Calculated properties

A C-on-N substitution (site 2 of 4) in orthorhombic YSc2N3 in Pmmm (site fraction 1/12) was studied in PBE (remark: doubtful: the moment doesn't fit the electron count, so bands are partly filled on this k-mesh), where its net spin magnetization integrated over the cell equals 0.717 Bohr magnetons and its maximum atom-resolved spin moment equals 0.196 Bohr magnetons.
Within r2SCAN, a N-on-O substitution (4-fold site) in orthorhombic LiMnVO4 in Cmcm (dopant: N, 12.5%) (remark: not the ground state) is found to have a net spin magnetization integrated over the cell of 9 Bohr magnetons and a maximum atom-resolved spin moment of 3.647 Bohr magnetons.
Within mBJ, a neutral Ti vacancy defect in half-Heusler TiCoAs in F-43m (supercell size: 24 atoms) is found to have a net spin magnetization integrated over the cell of 2 Bohr magnetons and a maximum atom-resolved spin moment of 0.836 Bohr magnetons.
Within PBE, a Sn-on-Ti substitution in cubic LiSrTiH6 in F-43m (site fraction 1/4) is found to have a net spin magnetization integrated over the cell of 4 Bohr magnetons and a maximum atom-resolved spin moment of 0.822 Bohr magnetons.
A Ba-on-K substitution in cubic KMgH3 in Pm-3m (site fraction 1/8) was studied in PBE+D3 (remark: doubtful), where its net spin magnetization integrated over the cell equals 0.000 Bohr magnetons and its maximum atom-resolved spin moment equals 0.000 Bohr magnetons.
Within vdW-DF-cx, a neutral K vacancy defect in orthorhombic KYOS in Pmm2 (supercell size: 32 atoms) is found to have a net spin magnetization integrated over the cell of 1 Bohr magnetons and a maximum atom-resolved spin moment of 0.409 Bohr magnetons.
Within PBE+D3(BJ), a neutral Mg vacancy defect (site 1 of 2) in rhombohedral ordered Mg0.75Zn0.25O in R-3m (supercell size: 32 atoms) is found to have a net spin magnetization integrated over the cell of 2 Bohr magnetons and a maximum atom-resolved spin moment of 0.300 Bohr magnetons.
A Ta-on-Hf substitution in tetragonal ordered Hf0.25Zr0.75O2 in P-4m2 (site fraction 1/4) was studied in PBEsol (remark: doubtful: the moment doesn't fit the electron count, so bands are partly filled on this k-mesh), where its net spin magnetization integrated over the cell equals 0.779 Bohr magnetons and its maximum atom-resolved spin moment equals 0.528 Bohr magnetons.